crystal & space group & theory & result \\
\hline
BaCaSn2 & #59 & r²SCAN & mass per unit volume 4.91 g/cc; energy above the convex hull of competing phases 23 meV atom⁻¹; cohesive energy E_c 3.44 eV atom⁻¹; total DOS at the Fermi energy 0.37 per eV per atom \\
In15RhGe16Te48 & #149 & r2SCAN+rVV10 & bulk modulus 27 GPa \\